Computed values

Hf<sub>0.5</sub>Zr<sub>0.5</sub>O<sub>2</sub> in the tetragonal P42/nmc structure with Ag replacing 6.25% of the cations, charge-balanced by vacancies on 4.69% of the O sites (fully relaxed, single Hf<sub>15</sub>Zr<sub>15</sub>Ag<sub>2</sub>O<sub>61</sub> SQS) was studied in DFT (r2SCAN) (remark: the same calculation in r2SCAN+rVV10 missed its lab check; the tetragonal cell is distorted, and is tetragonal only on average), where its energy relative to the polar Pca21 phase equals -16.4 meV per formula unit. Within rev-vdW-DF2, Ni(Me-amd) adsorbed on Al-terminated Ni2Al3(10-11) (Me-amd: N,N'-dimethylacetamidinate) is found to have a net Bader charge on the adsorbate of -2.58 e, a work function change on adsorption (one adsorbate per 1.21 nm²) of -0.85 eV and a highest harmonic wavenumber of the adsorbate of 3068 cm-1.